crystal, space group, theory, polycrystalline longitudinal sound velocity [km/s], "speed of sound (shear waves, polycrystal) [km/s]", ΘD (elastic) [K]
tetragonal Co2TaMg, No. 123, DFT (PBEsol), 4.804, 2.648, 365.9
Zn3SiGe2P6, C2, DFT (PBEsol), 6.255, 3.603, 443.9